First-principles data

## Si–N bond cleavage in Si(NH$_{2}$)$_{2}$(OH)-NHSiH$_{3}$ (silicon nitride cluster model) via acid hydrolysis with aqueous H$_{3}$O⁺, 1 extra explicit H2O, 1 M etchant, associative mechanism
ωB97M-V/C-PCM//B3LYP-D4 results
remark: this method missed its lab check; probably overstates the barrier, as another protonated group would leave first; with so few waters the barrier may be far off; ωB97M-V's Si-N barriers are far below those from measured etch rates
effective activation Gibbs energy at 25 °C (maximum rise above the lowest preceding minimum, reactants included): 102.7 kJ mol⁻¹
decadic logarithm of the Eyring–Polanyi rate per bond in s⁻¹ at 25 °C with etchant at 1 mol dm⁻³: -5.2

## Ge–Ge bond-breaking reaction of NH$_{4}$⁺/HF$_{2}$⁻ with Ge(GeH$_{3}$)$_{2}$(OH)-GeH$_{3}$, a cluster model for germanium, in water, 3 more waters included explicitly, 1 mol dm⁻³ etchant with its components already associated, proceeds associatively, not by the lowest path found
LC-ωPBE-D3(BJ)/SMD//B3LYP-D4 results
remark: this method missed its lab check; rough, as a constrained structure stands in for a saddle; ωB97M-V's barriers for Ge and SiGe are far above those from measured etch rates
effective activation Gibbs energy at 25 °C (maximum rise above the lowest preceding minimum, reactants included): 155.9 kJ mol⁻¹

## the aqueous cleavage of the Zr-O bond of Zr(OH)3-OZr(OH)3 (a cluster model of ZrO2) by HF, 4 further explicit waters, etchant at 1 mol/L, an alternative to the lowest path found, a path on which the metal first binds the new group
r2SCAN-D4/SMD//B3LYP-D4 results
remark: this method missed its lab check; the metal has fewer neighbors than in many solids, so may react far more easily than its film; the metal may hold too few waters; ωB97M-V's barriers on metals are below measured ones; forms with a further bridge, which can be much lower, were left out
effective activation Gibbs energy at 25 °C (maximum rise above the lowest preceding minimum, reactants included): 46.6 kJ mol⁻¹

## aqueous-phase hydrolysis of the Ga-N linkage by H$_{3}$O⁺ in the Ga(OH)F(H$_{2}$O)-NHGa(OH)$_{2}$(H$_{2}$O) cluster representing GaN, 1 M etchant, +3 explicit H2O, hydrolytic cleavage
ωB97M-V/C-PCM//B3LYP-D4 results
remark: this method missed its lab check; the metal has fewer neighbors than in many solids, so may react far more easily than its film; the metal may hold too few waters; ωB97M-V's barriers on metals are below measured ones; forms with a further bridge, which can be much lower, were left out
effective activation Gibbs energy at 25 °C (maximum rise above the lowest preceding minimum, reactants included): 64.2 kJ mol⁻¹
decadic logarithm of the Eyring–Polanyi rate per bond in s⁻¹ at 25 °C with etchant at 1 mol dm⁻³: 1.6

## the aqueous cleavage of the Si-N bond of Si(CH3)(OH)2-NHSiH3 (a cluster model of SiCN) by F⁻ with NH4⁺, 3 further explicit waters, etchant at 1 mol/L, its parts already together, associative path
ωB97M-V/C-PCM//B3LYP-D4 results
remark: this method missed its lab check; ωB97M-V's Si-N barriers are far below those from measured etch rates
effective activation Gibbs energy at 25 °C (maximum rise above the lowest preceding minimum, reactants included): 63.4 kJ mol⁻¹
log10(k$_{Eyring}$/s⁻¹) per bond at 25 °C with 1 mol/L pre-associated etchant: 1.7

## aqueous-phase oxidation of Si(OH)-Si at its Si-Si bond (corner site, H-passivated Si10 cluster, (111) model) by H$_{2}$O$_{2}$ with HF, 1 mol dm⁻³ preassociated etchant, 3 further water molecules treated explicitly, oxidation in more than one elementary step
LC-ωPBE-D3(BJ)/SMD//B3LYP-D4 results
remark: this method missed its lab check
effective activation Gibbs energy at 25 °C (maximum rise above the lowest preceding minimum, reactants included): 125.5 kJ mol⁻¹
log10(k$_{Eyring}$/s⁻¹) per bond at 25 °C with 1 mol/L pre-associated etchant: -9.2

## HO$_{2}$⁻ oxidation of the Si-Si bond in SiH$_{3}$-SiH$_{3}$, a cluster model of silicon, in water, stepwise oxidation mechanism, 2 additional explicit waters, etchant concentration 1 mol/L
LC-ωPBE-D3(BJ)/SMD//B3LYP-D4 results
remark: this method missed its lab check
effective activation Gibbs energy at 25 °C (maximum rise above the lowest preceding minimum, reactants included): 85.2 kJ mol⁻¹
decadic logarithm of the Eyring–Polanyi rate per bond in s⁻¹ at 25 °C with etchant at 1 mol dm⁻³: -2.1

## the aqueous cleavage of the Si-N bond of Si(OH)3-NHSiH3 (a cluster model of silicon nitride) by OH⁻, 2 further explicit waters, etchant at 1 mol/L, an alternative to the lowest path found, associative path
r2SCAN-D4/SMD//B3LYP-D4 results
remark: this method missed its lab check; ωB97M-V's Si-N barriers are far below those from measured etch rates
effective activation Gibbs energy at 25 °C (maximum rise above the lowest preceding minimum, reactants included): 54.2 kJ mol⁻¹